{"compound": "a-InGaZnO₄ (low density, 5.24 g/cc)", "system": "In atom (bonded to 6 O at 2.06 to 2.32 Å), defect-free, melt-quenched sample 3", "method": "r2SCAN with semicore states", "remark": "such values missed their lab check, which had only other elements; a learned potential made the glass", "¹¹⁵In NQCC (C_Q) [MHz]": -114}